Simulation summary

Q: What does DFT (PBEsol) give for a selenium dopant on a fluorine site (Se_F) (site 2 of 3) in BaBOF3 (P21/c) (1 of 24 replaced) (remark: doubtful: two programs disagree under PBEsol)?
A: The maximum spin magnetic moment on a single atom is 0.714 Bohr magnetons.

Task: estimate the r2SCAN meta-GGA result for Al3AsSb2 (P63mc).
Answer: mean atomic volume 27.2 Å^3/atom

Task: estimate the HSE06 hybrid DFT result for a neutral As-on-Sb antisite in a sheet of SbAsO3 (30-atom cell, from the pure elements).
Answer: defect formation energy 0.23 eV

Q: What does DFT (PBEsol) give for Hf3C2Si (P63/mmc)?
A: The formation energy per atom is -0.93 eV atom⁻¹.

Q: What does DFT (PBEsol) give for Ca2CuFeO3S(100) surface (P4/nmm) (5.6 Å thick film)?
A: The magnetic moment per atom is 0.51 Bohr magnetons per atom.

Task: estimate the HSE06 hybrid DFT result for Ca2AuO2Br(11-20) surface (R-3m) (5.7 Å thick film).
Answer: electron affinity χ 1.72 eV

Task: estimate the r2SCAN meta-GGA result for a selenium dopant on a silver site (Se_Ag) (site 2 of 2) in silver tetrathioarsenate (Pmn21) (1 of 12 replaced).
Answer: total spin moment per cell 1 Bohr magnetons and maximum spin magnetic moment on a single atom 0.276 Bohr magnetons

Task: estimate the r2SCAN meta-GGA result for a (110) surface slab of ZrAg4 (slab thickness ca. 14 Å, Miller indices {210} in the underlying cubic lattice, Cu substitution at the outermost Ag positions).
Answer: WF 4.75 eV